## amorphous indium gallium zinc oxide with an atomic ratio of In:Ga:Zn = 5:1:6, O atom (bonded to 2 In and 2 Zn at 2.05 to 2.24 Å), quenched, defect-free, sample ID 7
r²SCAN with semicore states results
remark: such values missed their lab check; a learned potential made the glass
quadrupole coupling C_Q of ¹⁷O: 4.80 MHz